| Compound | Symmetry | Theory | Result |
|---|---|---|---|
| monoclinic SrNb3O7N | Cm, No. 8 | r²SCAN | calculated least direct gap 2.23 eV |
| orthorhombic MnPd4Al | Cmmm, No. 65 | r²SCAN | elastic constant (C44) 85.8 GPa; elastic constant (C55) 53.5 GPa; elastic constant (C66) 83.2 GPa |
| tetragonal La5Ga2Sb | I4/mcm, No. 140 | r²SCAN | resistivity times mean free path along worst axis 44.8 ×10⁻¹⁶ Ω m²; spin polarisation of current 11 % |
| tetragonal Mg4Pt5Ga | P4/mmm, No. 123 | r²SCAN | mean Bader basin volume (Mg) 5.2 Å³; mean Bader basin volume (Pt) 24.5 Å³; mean Bader basin volume (Ga) 10.1 Å³ |
| monoclinic TlPb2LaS4 | P2/m, No. 10 | r2SCAN shifted to the HSE06 gap with spin–orbit coupling | refractive index at long wavelengths 3.27; electronic permittivity 10.7; refractive index at 589 nm 3.74; birefringence at long wavelengths 0.077; birefringence at 589 nm 0.113; onset of direct absorption at 1 per μm 1.00 eV |
| rhombohedral ordered ZnTe0.25Se0.75 | R3m, No. 160 | r2SCAN+rVV10 | mean Bader charge (Zn) 0.77 e; mean Bader charge (Te) -0.59 e; mean Bader charge (Se) -0.83 e |
| orthorhombic Hf2Zr3In | Pmc2_1, No. 26 | r²SCAN | energy of formation -0.1 eV per atom |
| monoclinic BaNi2S4 | P2_1/m, No. 11 | r²SCAN | bulk modulus 56 GPa |
| orthorhombic SrCaPt2Sn4 | Amm2, No. 38 | r²SCAN | permittivity at 633 nm (ε1) 3.4; permittivity at 633 nm (ε2) 16 |
| SrZn2Bi2 | I4/mmm | HSE06 | calculated band gap 0.0 eV |
| monoclinic C8H5NO5 | P2_1/c, No. 14 | r2SCAN with spin–orbit coupling | valence spin splitting 0.00 meV; valence spin splitting coefficient α 0.00 eV Å; conduction spin splitting 0.00 meV; conduction spin splitting coefficient α 0.00 eV Å |
| orthorhombic RbAuNpTe3 | Cmcm, No. 63 | r2SCAN+rVV10 | sizes of spin moments (with spin-orbit coupling, Np) 3.18 μB |
| Mo2Co3Rh3 | Pm | r²SCAN | states at the Fermi level per eV per atom of its element (Mo 4d) 0.56; states at the Fermi level per eV per atom of its element (Co 3d) 0.59; states at the Fermi level per eV per atom of its element (Rh 4d) 0.46 |
| triclinic Rb2MgPu3O12 | P-1, No. 2 | r2SCAN+U | volume 17 Å³ per atom |
| rhombohedral Na4UZr3Te8 | R-3m, No. 166 | r2SCAN+rVV10 | states at the Fermi level 0.43 per eV per atom |
| monoclinic BiRuO4 | Pc, No. 7 | r²SCAN | net moment 0.0 μB per atom |
| triclinic PuP4O12 | P-1, No. 2 | r²SCAN | magnetisation 0.21 T |
| TaRuPd2 | P4/mmm | r²SCAN | interband ε2 (3 eV) 26; interband ε2 (5 eV) 10 |
| rhombohedral CeCm4N5 | R-3m, No. 166 | r²SCAN | mean interband ε2 from 800 to 2500 nm 9.3 |
| rhombohedral Pa2O2SeS2 | R-3m, No. 166 | HSE06 | calculated band gap 1.5 eV |
| monoclinic Y2CuPdO6 | P2_1/c, No. 14 | HSE06 | sizes of the largest moments within atomic spheres (Cu) 0.74 μB |
| SrCaCu2Ge2 | P-3m1 | r²SCAN | plasma frequency 4.60 eV; rms Fermi velocity 5.43 ×10⁵ m/s; resistivity times mean free path 15.0 ×10⁻¹⁶ Ω m²; lowest plasma frequency 1.65 eV; highest plasma frequency 5.51 eV; resistivity times mean free path along best axis 11.1 ×10⁻¹⁶ Ω m² |
| orthorhombic CsBeCrSe3 | Cmcm, No. 63 | r2SCAN+rVV10 | volume 24 Å³ per atom |
| tetragonal MoCrNi2 | I4/mmm, No. 139 | r²SCAN | energy of formation 0.1 eV per atom |